| Crystal | Symmetry | Functional | Remark | Result |
|---|---|---|---|---|
| ZrNbAl$_{2}$Ga$_{2}$ | Imm2, orthorhombic | HSE06 | - | longitudinal acoustic velocity (polycrystalline average) 6.362 km/s; isotropic aggregate V$_{S}$ 3.795 km/s; θ$_{D}$ from elastic constants 493.5 K |
| ScZrIr$_{2}$ | P4/mmm, tetragonal | MACE-MPA-0 (machine-learned potential) | doubtful: it relaxed to a cell whose proportions differ from the given one's by over 8% | lowest ω$_{opt}$(Γ) (< 0 if imaginary) 74.92 cm-1 |
| Zn3CdAs8 | P-3m1 | PBEsol | - | incompressibility 68 GPa |
| CuRh$_{3}$Al$_{4}$ | Im$\bar{3}$m, cubic | PET-OMat-S (machine-learned potential) | - | VRH shear modulus G 63.77 GPa; E$_{VRH}$ 169.9 GPa; max. Γ phonon freq. (computed cell) 326.6 cm-1; isotropic Poisson ratio (VRH) 0.332 |